formula	symmetry	case	functional	remark	result
(001)-oriented rock-salt scandium mononitride surface	#225	t_film = 11.2 Å	GGA-PBE	doubtful: it includes the strain energy of another functional's geometry	E_surf 1.14 J m⁻²
ScAlN2	R-3m	(11-20) surface, 7.6 Å film	BLYP	-	E_vac − E_CBM 2.50 eV
Al2BAs3	P3m1	-	HSE06@PBE	-	calculated band gap 1.14 eV
Ni3Zn2O8	#186	neutral Ni-on-Zn antisite (Ni(Zn)) (6-fold site), simulation box of 26 atoms	GGA-PBE	-	total spin moment per cell 1.998 Bohr magnetons; maximum spin magnetic moment on a single atom 1.084 Bohr magnetons
(11-20)-oriented InGa2Sb2As surface	#156	t_film = 6.5 Å	GGA-PBEsol	-	E_vac − E_CBM 4.64 eV
(010)-oriented BaPSe3 surface	#14	t_film = 8.1 Å	HSE06@PBE	doubtful: the step to a band edge, which was taken from another method's bands, may not hold here	calculated direct gap E_g,dir 0.365 eV
TaNb	#221	-	SevenNet-l3i5 (machine-learned potential)	-	formation energy per atom -0.01 eV atom⁻¹
Sc2InAlO6	#146	neutral In-on-Sc antisite (In(Sc)) (site 1 of 2), supercell size: 40 atoms, reference: pure elements	LDA	doubtful: it includes the strain energy of another functional's geometry	formation enthalpy 5.30 eV